Calculated properties

We ran binary-encounter-Bethe (BEB) theory on G0W0 levels//ωB97X-D3(BJ) on gaseous SiMe3(nPr) (name: trimethyl(propyl)silane) (remark: not checked against measurements) and found that its electron-impact total ionization cross section (TICS) at 100 eV is 21.4 Å², its electron-impact total ionization cross section (TICS) at 200 eV is 16.6 Å², its electron-impact total ionization cross section (TICS) at 500 eV is 9.52 Å² and its electron-impact total ionization cross section (TICS) at 1000 eV is 5.72 Å².